Simulation summary

r2SCAN+rVV10 predicts that the band of the bend of OH bonded to Si (mixed with the motion of the slab's own bonds; Si-O stretch of OH bonded to Si; the 3rd highest in wavenumber of 4 such; one mode per cell) at the reacting site before the step O-H* + SiMe3(NMe2) → O-SiMe2(NMe2)* + CH4 on amorphous SiO2 with a surface OH density of 4.1 nm⁻² (1.5 nm² cell) (remark: not checked against measurements; one small patch, and a learned potential made the glass; less sure, as it couples to atoms that were held) has an out-of-plane IR intensity per cell of 62 km/mol. DFT-PBEsol predicts that the band of the antisymmetric Ge-H stretch of GeH3 bonded to Ge (4 modes per cell) at the reacting site after the step Ge2H6(g) → GeH3* + GeH3* (at neighbouring atoms of two dimers in one row (bare Ge and bare Ge)) on Si(001)-(2×1):H surface (termination intact outside the sites involved) (2.4 nm² cell) (remark: not checked against measurements; the product may have lower forms) has an out-of-plane IR intensity per cell of 18 km/mol.